Simulation summary

Task: estimate the LAK on r²SCAN geometries result for Si₃Ge in the P-4m2 structure with 0.521% substitution of Si by P (dopant density 1.9×10²⁰ cm⁻³) (ordered alloy, periodic array of neutral dopants, site beside 4 Si, at the undoped r2SCAN lattice, site symmetry -42m, no spin-orbit coupling) (remark: not checked against measurements; another form is close in energy, and other methods may prefer it).
Answer: ΔE_V on doping (host-core aligned) -0.010 eV, spectral weight P_Km(k) of the valence band edge state 98 %, VBM weight on P 0.2 %, conduction-band shift ΔE_c relative to the undoped crystal, aligned at the host cores -0.015 eV, Bloch character retained by the conduction band edge 100 % and fraction of the conduction band edge state on phosphorus 0.4 %

Q: What does r²SCAN with half a core hole give for an O atom (neighbours Zn at 1.84 Å (which has 3 O), Zn at 1.91 Å (4 O), In at 2.02 Å (4 O)) in amorphous InGaZnO₄ with a low mass density of 4.75 g cm⁻³ (defect-free, quenched sample 6, rearranged to a lower form, 1 eV broadening, energy scale calibrated to ZnO's measured peak) (remark: such values missed their lab check; a learned potential made the glass)?
A: The O K-edge absorption onset at a cross section of 0.25 Mb is 531.86 eV, the centroid energy of the O K-edge absorption spectrum between 528 and 548 eV is 538.73 eV, the energy position of peak 1 of 3 in the O K-edge X-ray absorption near-edge structure is 534.9 eV, the photon energy of O K-edge absorption peak 2 of 3 is 537.2 eV and the O K-edge XANES peak position (peak 3 of 3) is 543.8 eV.

Q: What does r²SCAN ΔSCF give for the Fᵢ-Ca_Hf associate in monoclinic HfO₂ (P2₁/c) (charge -3, atom: O with 3 Hf at 1.98 to 2.87 Å, 1 Ca at 2.32 Å, 1 F at 2.37 Å and 1 O at 2.41 Å, 2.3 Å from the defect) (remark: such values missed their lab check)?
A: The O 1s core-level shift relative to the same site in the perfect crystal is -1.50 eV, the ΔE_B(O 1s) relative to the perfect-crystal O site average is -1.74 eV, the initial-state contribution to the O 1s core-level shift relative to the same site in the perfect crystal is -1.46 eV and the screening contribution to the O 1s binding-energy shift with respect to the corresponding site in the pristine crystal is -0.04 eV.

Q: What does LAK on r²SCAN geometries give for a Ga atom (bonded to 6 O; 3.65 Å from the defect) at interstitial H (charge +1; as a hydroxyl; nearest metals Zn at 2.5 Å, Zn at 2.5 Å, In at 2.7 Å, In at 2.7 Å and In at 2.7 Å) in amorphous mixed oxide of indium, gallium and zinc in the atomic proportions 1:1:2 (remark: such values missed their lab check; a learned potential made the glass; includes a lasting rearrangement of the glass)?
A: The ⁷¹Ga quadrupole coupling constant (C_Q) is 13.1 MHz.